wurtzite GaN (P63mc, hexagonal), rhodium at the gallium position (RhGa), charge 0, spin 1, about C3v symmetry, nucleus: N with 4 Ga at 1.94 to 1.95 Å, 4.93 Å from the atom with the most spin, mean of 6 alike | r2SCAN on HSE06 geometries (remark: in a test radical the isotropic part was over 25% off the all-electron value) | ¹⁴N isotropic hyperfine coupling constant: 2.36 MHz | ¹⁴N anisotropic hyperfine constant b (A∥ = a + 2b): 0.36 MHz
beta-Si3N4 (P63/m, hexagonal), germanium–silicon complex (GeSi–SiN), charge +2, spin 1/2, on the N site with 3 Si at a mean 1.74 Å, about Cs symmetry, nucleus: N with 3 Si at 1.73 to 1.74 Å, 3.32 Å from the atom with the most spin, mean of 2 alike | DD-PBE0 on HSE06 geometries | ¹⁴N isotropic hyperfine coupling constant: 12.9 MHz | ¹⁴N anisotropic hyperfine constant b (A∥ = a + 2b): 1.75 MHz | ¹⁴N nuclear quadrupole coupling constant: -2.34 MHz | atomic spin population (Voronoi partitioning): 0.036 electrons
wurtzite AlN (P63mc, hexagonal), calcium at the aluminum position (CaAl), charge 0, spin 1/2, about Cs symmetry, nucleus: N with 4 Al at 1.86 to 1.90 Å, 2.78 Å from the atom with the most spin, mean of 2 alike | r2SCAN on HSE06 geometries (remark: in a test radical the isotropic part was over 25% off the all-electron value) | ¹⁴N isotropic hyperfine coupling constant: 4.63 MHz | ¹⁴N anisotropic hyperfine constant b (A∥ = a + 2b): 3.56 MHz
h-BN, silicon–vacancy complex (SiB–VB), at the measured lattice, charge -3, spin 1/2, about C1 symmetry, nucleus: N with 2 B at 1.43 Å and 1 Si at 1.80 Å, 1.8 Å from the atom with the most spin | HSE06 hybrid DFT | ¹⁴N isotropic hyperfine coupling constant: 21.7 MHz | ¹⁴N anisotropic hyperfine constant b (A∥ = a + 2b): 2.45 MHz | ¹⁴N nuclear quadrupole coupling constant: -0.68 MHz | η_Q: 0.40 | atomic spin population (Voronoi partitioning): 0.050 electrons | net s-electron spin within the atom's projector augmented-wave sphere: 0.007 electrons